{"compound": "hexagonal NdMn6Ge6", "space_group": "P6/mmm", "method": "r²SCAN", "nearest-neighbour spacing d(Ge–Ge) [Å]": 2.50, "NN Mn–Ge separation [Å]": 2.52, "NN Nd–Ge separation [Å]": 2.85}
{"compound": "orthorhombic RaCuAmS3", "space_group": "Cmcm", "method": "r²SCAN", "NN Cu–S separation [Å]": 2.33, "NN Am–S separation [Å]": 2.74, "NN Ra–S separation [Å]": 3.27}
{"compound": "monoclinic RhZn", "space_group": "C2/m", "method": "r²SCAN", "NN Rh–Zn separation [Å]": 2.58}
{"compound": "orthorhombic TiCoAl", "space_group": "Pnma", "method": "r²SCAN", "NN Ti–Co separation [Å]": 2.30, "NN Co–Al separation [Å]": 2.39}
{"compound": "Ni3Zn2Si", "space_group": "Cmmm", "method": "r²SCAN", "NN Ni–Si separation [Å]": 2.36, "NN Ni–Zn separation [Å]": 2.42}
{"compound": "tetragonal Sc10C3Sb4", "space_group": "I4/mmm", "method": "r²SCAN", "NN Sc–C separation [Å]": 2.24, "NN Sc–Sb separation [Å]": 2.99}
{"compound": "K2LiCeCl6", "space_group": "P21/c", "method": "r²SCAN+U", "NN Li–Cl separation [Å]": 2.57, "NN Ce–Cl separation [Å]": 2.75, "NN K–Cl separation [Å]": 3.15}
{"compound": "orthorhombic Pb5MnSb2O11", "space_group": "Cmcm", "method": "r²SCAN+U", "NN Sb–O separation [Å]": 1.96, "NN Mn–O separation [Å]": 2.24, "NN Pb–O separation [Å]": 2.31}